With LDA, we obtain for perovskite BaZrO$_{3}$:In,Ta (1 In_Zr + 1 Ta_Zr per 8 f.u.) (lowest arrangement found, stress-free, space group P-1, pseudocubic axes a ≤ b ≤ c, single domain at 0 K and fixed strain) (remark: the same calculation in r2SCAN+rVV10 missed its lab check; its symmetry isn't settled) a smallest principal value of the zero-frequency dielectric tensor of 44.9, an intermediate principal static dielectric constant of 48.9 and a maximum principal static relative permittivity of 51.8.

With ωB97M-V/C-PCM//B3LYP-D4, we obtain for hydrolysis of Si(CH$_{3}$)(OH)$_{2}$–NHSiH$_{3}$ (a cluster mimicking SiCN) at the Si–N bond promoted by NH$_{3}$(aq) (3 further explicit waters, etchant at 1 mol/L, an alternative to the lowest path found, associative path) (remark: this method missed its lab check; ωB97M-V's Si-N barriers are far below those from measured etch rates) an overall free-energy barrier ΔG‡ (25 °C, largest climb from the reactants or any earlier minimum) of 95.2 kJ mol⁻¹.

With rev-vdW-DF2, we obtain for N2H4 adsorbed on Mo(110) precovered with 1.1 PhMe per nm² (1.75 nm² cell) (remark: this method missed its lab check on clean surfaces) a surface binding energy of the adsorbate, E$_{b}$ (negative if bound) of -1.53 eV.

With RPBE ΔSCF on r²SCAN+rVV10 geometries, we obtain for a surface Pd atom (bonded to 2 H and 9 Pd; 0.1 Å above the adsorbate-free surface's top heavy atom) beside reacted AsH3 (split into As (on Pd) and 3 × H (on Pd)) on uncovered (111) face of palladium (coverage 0.95 per nm²) (remark: its lab check passed, but had no case like this; other products may be lower) a BE(Pd 3d5/2) relative to the Fermi edge with single-line experimental calibration of 335.23 eV and a binding energy offset of the palladium 3d5/2 photoemission peak from the substrate's own peak of 0.14 eV.